Calculated properties

A neutral vacant Sb site in Cu₃SbSe₄ (space group P4̄3m) (32-atom supercell) was studied in HSE06, where its density of states N(E) averaged over approximately E_F ± 0.4 eV equals 0.433 states/eV per atom. CoIrAl₆ (space group Cm) was studied in r2SCAN, where its density of states N(E) averaged over approximately E_F ± 0.4 eV equals 0.456 states/eV per atom, its electron spin polarization in an energy window around E_F equals -16.94 % and its largest local spin magnetic moment μ_spin equals 1.552 μ_B. Within optPBE-vdW, an O-on-N substitution (next to 4 V and 2 W) in V₂W₂CN₃ (space group Fmm2) (site fraction 1/9) is found to have a density of states N(E) averaged over approximately E_F ± 0.4 eV of 0.409 states/eV per atom. Within LDA (VWN), TiVRh2 (space group P4/mmm) is found to have a density of states N(E) averaged over approximately E_F ± 0.4 eV of 1.290 states/eV per atom. Within HSE06, a Ba-on-La substitution in LaIrAl₆ (space group P4/mmm) (site fraction 1/4) is found to have a density of states N(E) averaged over approximately E_F ± 0.4 eV of 0.271 states/eV per atom. Within PBEsol, Ta5Ni (space group Cmmm) is found to have a density of states N(E) averaged over approximately E_F ± 0.4 eV of 1.031 states/eV per atom. Sr₂Rh₄ZnSn₃ (space group C222) was studied in HSE06, where its density of states N(E) averaged over approximately E_F ± 0.4 eV equals 0.355 states/eV per atom. Ta₂Pd₉Au (space group P4/mmm) was studied in vdW-DF-C09, where its density of states N(E) averaged over approximately E_F ± 0.4 eV equals 0.305 states/eV per atom.